According to PBEsol, RhAcH6 [R-3m] (biaxially strained by -3% in the (0001) plane) has a calculated E_g (direct) of 2.007 eV.

At the HSE06 level, ScO2 [C2/m] (-1.5% uniaxial strain along [100]) shows a softest optical mode frequency at q = 0 (negative if unstable) of 199.5 1/cm.

According to AM05+U, Fe2BiLaO6 [R32] has a total magnetic moment per atom of 1.00 μB per atom.

According to HSE06, ZnSiN2 [P3m1] (-0.75% axial strain in the [11-20] direction) has a calculated E_g (direct) of 2.070 eV.

According to SevenNet-l3i5 (machine-learned potential), HfTiSn2S4Se4 [P1] (remark: doubtful: it includes the strain energy of another functional's geometry) has a formation enthalpy of -0.82 eV per atom.

At the r2SCAN level, TlCsSe [C2/m] shows a softest optical mode frequency at q = 0 (negative if unstable) of 28.37 1/cm, a mean clamped-ion dielectric constant of 5.000 and an isotropically averaged refractive index n(λ → ∞) of 2.236.

At the PBEsol level, Cd2HgBeS4 [R3m] shows a C13 of 50.51 GPa, a C33 of 132.8 GPa, a C44 of 17.15 GPa, a Poisson's ratio (Hill) of 0.373, a polycrystalline P-wave velocity of 4.072 km s⁻¹ and a polycrystalline transverse sound velocity of 1.834 km s⁻¹.

According to LDA, PtWHfS6 [P3m1] (remark: doubtful: it includes the strain energy of another functional's geometry) has a formation enthalpy of -0.92 eV per atom.

According to PET-OMat-S (machine-learned potential), AlW2V3 [P4/mmm] has a C44 of 68.06 GPa, a Poisson's ratio (Hill) of 0.324, a polycrystalline P-wave velocity of 5.312 km s⁻¹, a polycrystalline transverse sound velocity of 2.708 km s⁻¹ and a Debye temperature (elastic) of 369.1 K.

According to HISS, Pd3K2Se4 [Fmmm] has a calculated E_g (direct) of 2.187 eV and a hole eff. mass (directional harmonic avg.) of 0.976 m0.

According to LDA, YPSe4 [P-1] has a softest optical mode frequency at q = 0 (negative if unstable) of 50.94 1/cm.

According to HSE06, Ag2KCsO4 [C2] (biaxially strained by -2% in the (001) plane) has a calculated E_g (direct) of 3.099 eV.